HfTiNbN3 [No. 164], P-3m1 chemical order, 0% hetero-pairs by r²SCAN -> crystal density 9.414 g/cm³, ⟨d_NN⟩ 2.179 Å, a-axis lattice constant 3.112 Å, length of lattice vector c 15.19 Å
Mg2Cd4Se3Te3 [P3m1], at 3 GPa by PET-OMAD-S (machine-learned potential) -> volume 29 Å^3/atom
Sn2ZrSiO6 [Amm2] by MACE-MPA-0 (machine-learned potential) -> volume 14 Å^3/atom
TaWMo4P6 [Pmm2], -0.8% biaxial strain in the (010) plane by PET-MAD-S 1.6 (machine-learned potential) -> total energy per atom referenced to zero strain 1.813 meV per atom, avg. in-plane stress (+ = tension) -2.544 GPa
Ge4SSe2Te [No. 6], biaxially strained by +1% in the (001) plane, cell otherwise fixed by HSE06@PBE -> computed VBM–CBM gap 1.2 eV
MoReS3Se [P3m1] by MACE-MPA-0 (machine-learned potential) (remark: doubtful: it includes the strain energy of another functional's geometry) -> enthalpy of formation -0.5 eV per atom
MgZrF6 [Fm-3m] by PET-OMat-S (machine-learned potential) -> volume 16 Å^3/atom
Ge2S3Se, sheet by GGA-PBEsol (remark: doubtful) -> valence band maximum below the vacuum level 5.8 eV
La2Pd2ZnSn [No. 7] by optB86b-vdW (remark: doubtful: it includes the strain energy of another functional's geometry) -> enthalpy of formation -0.7 eV per atom
CaMgGe [No. 216], biaxially strained by -3% in the (111) plane, cell otherwise fixed by PBE+D3 -> computed VBM–CBM gap 0.8 eV
palladium monotelluride [No. 84] by AM05 -> density of electronic states g(E) within roughly 0.4 eV on either side of the Fermi level 0.304 states/eV per atom
ordered Ge0.75Si0.25 [No. 160] by r²SCAN -> computed min. direct gap 0.680 eV